In9AlGa2As12 [Cm] | MACE-MPA-0 (machine-learned potential) | G_VRH: 22.06 GPa | Young's modulus (Voigt–Reuss–Hill average): 58.18 GPa | maximum zone-centre phonon frequency ω_max of the modelled cell: 320.0 cm-1 | excess enthalpy over a mechanical mixture of R3m In3AlAs4 and R3m In3GaAs4: -0.463 meV per atom
ordered Hf0.5Zr0.5S1.5Te0.5 [P3m1, #156], v_Zr^0 center, periodic cell with 24 atoms | optB88-vdW | D(E) averaged from about 0.4 eV below to about 0.4 eV above EF: 0.209 states/eV per atom